Task: estimate the DFT (LDA) result for a lead-on-germanium substitution (PbGe) (site 4 of 12) in ordered Ge₀.₇₅Si₀.₂₅ (space group R3m) (1 out of 36) (remark: doubtful: it includes the strain energy of another functional's geometry).
Answer: energy of substitution 1.1 eV

Task: estimate the BEEF-vdW result for a molybdenum-on-gallium substitution (MoGa) in SC16 AsGa (1 out of 16) (remark: doubtful: it includes the strain energy of another functional's geometry).
Answer: energy of substitution 2.1 eV